Bi2Cu5B4O14 (P-1) by r²SCAN+U => mean Bader charge (Bi) 1.92 e, mean Bader charge (Cu) 1.23 e, mean Bader charge (B) 2.42 e, mean Bader charge (O) -1.40 e
Ba2InZrS5 (Cmc21) by r²SCAN+rVV10 => mean Bader charge (Ba) 1.47 e, mean Bader charge (In) 1.28 e, mean Bader charge (Zr) 1.92 e, mean Bader charge (S) -1.23 e
Ca2Pd15Ag2 (R-3m) by r2SCAN => mean Bader charge (Ca) 1.48 e, mean Bader charge (Pd) -0.22 e, mean Bader charge (Ag) 0.14 e
Cd2AlTaO6 (P21/c) by r2SCAN => mean Bader charge (Cd) 1.35 e, mean Bader charge (Al) 2.60 e, mean Bader charge (Ta) 3.02 e, mean Bader charge (O) -1.39 e
C8H14CuN4O6 (P21) by r²SCAN+rVV10 => mean Bader charge (Cu) 1.17 e, mean Bader charge (C) 0.89 e, mean Bader charge (O) -1.26 e, mean Bader charge (N) -1.24 e, mean Bader charge (H) 0.30 e
CaTiMo(PO4)3 (R3c) by r²SCAN+U => mean Bader charge (Ca) 1.69 e, mean Bader charge (Ti) 2.49 e, mean Bader charge (Mo) 2.15 e, mean Bader charge (P) 3.90 e, mean Bader charge (O) -1.50 e
LaAgSn (P63mc) by r2SCAN => mean Bader charge (La) 1.50 e, mean Bader charge (Ag) -0.66 e, mean Bader charge (Sn) -0.84 e
SrGaH5 (Pnma) by r2SCAN => mean Bader charge (Sr) 1.55 e, mean Bader charge (Ga) 1.11 e, mean Bader charge (H) -0.53 e
Au6Sn2Ge (C2/m) by r2SCAN => mean Bader charge (Au) -0.35 e, mean Bader charge (Sn) 0.77 e, mean Bader charge (Ge) 0.55 e
C4H10ClNO (P-1) by r²SCAN+rVV10 => mean Bader charge (C) 0.36 e, mean Bader charge (H) 0.15 e, mean Bader charge (O) -1.13 e, mean Bader charge (N) -1.11 e, mean Bader charge (Cl) -0.76 e
Cs2Ag2NpSe4 (C2/m) by r²SCAN+rVV10 => mean Bader charge (Cs) 0.77 e, mean Bader charge (Ag) 0.23 e, mean Bader charge (Np) 1.90 e, mean Bader charge (Se) -0.98 e
SrAu2In5 (Immm) by r2SCAN => mean Bader charge (Sr) 1.45 e, mean Bader charge (Au) -1.18 e, mean Bader charge (In) 0.18 e